DD-r2SCAN gives a sulfur substitutional on nitrogen (S_N) in β-silicon nitride (on the N site with 3 Si neighbours at a mean 1.73 Å, net spin 1 μB at charge 0 and 0 μB at charge -1) (remark: one charge is never the lowest (negative U); such values missed their lab check) a classical (Franck-Condon) emission energy for radiative electron capture at charge 0 of 1.12 eV, a vertical photoionization energy for electron emission from charge state -1 of 3.87 eV, a vertical emission energy for radiative hole capture at charge state -1 of 3.08 eV and a vertical excitation energy from the VBM to the defect level, initial charge state 0 of 5.83 eV.
r2SCAN predicts that tantalum at an interstitial site (Ta_i) in 4H-silicon carbide (P6_3mc, hexagonal) (net spin 0 μB at charge +1 and 1 μB at charge 0) (remark: a lower electronic state was found; such energies were too low in their lab check) has a classical (Franck-Condon) emission energy for radiative electron capture at charge +1 of 0.21 eV, a vertical photoionization energy for electron emission from charge state 0 of 1.21 eV, a vertical emission energy for radiative hole capture at charge state 0 of 1.40 eV and a vertical excitation energy from the VBM to the defect level, initial charge state +1 of 2.39 eV.
HSE06 gives Br on O's site in monoclinic HfO2 (P21/c) (on the O site with 3 Hf neighbours at a mean 2.08 Å, net spin 1 μB at charge +2 and 0 μB at charge +1) (remark: it has rearranged away from the named sites; one charge is never the lowest (negative U); such energies were too low in their lab check) a classical (Franck-Condon) emission energy for radiative electron capture at charge +2 of 3.62 eV.
DD-r2SCAN gives B on Si's site next to interstitial Ni in diamond cubic Si (Fd-3m) (net spin 1 μB at charge 0 and 0 μB at charge -1) (remark: such values missed their lab check) a classical (Franck-Condon) emission energy for radiative electron capture at charge 0 of 0.70 eV, a vertical photoionization energy for electron emission from charge state -1 of 0.91 eV, a vertical emission energy for radiative hole capture at charge state -1 of 0.23 eV and a vertical excitation energy from the VBM to the defect level, initial charge state 0 of 0.45 eV.